[r²SCAN] LaTe2 in #12, -0.75% uniaxial strain along [100]: lowest optical phonon at the zone centre (negative if imaginary) = 42.49 cm⁻¹